r²SCAN predicts that In₂O₃ (Ia-3) doped on O sites at an atomic ratio F/(F + O) = 4.17% (1.9×10²¹ cm⁻³) (periodic array of neutral dopants, at the undoped r2SCAN lattice, site symmetry 1) (remark: not checked against measurements) has a mean nearest-neighbor distance of F of 2.324 Å, a shortest nearest-neighbor distance of F of 2.218 Å, a longest nearest-neighbor distance of F of 2.443 Å, a displacement of F from the lattice site of 0.11 Å and a mean nearest-neighbor distance of the replaced atom in the undoped host of 2.188 Å.